Simulation summary

tetragonal BaPdInSn2 (space group I4mm) by r²SCAN+SOC → N(E) within ~0.2 eV of E_F 0.357 states/eV per atom
orthorhombic TaSi2C3 (space group Cmc2_1) by optB86b-vdW → N(E) within ~0.4 eV of E_F 0.263 states/eV per atom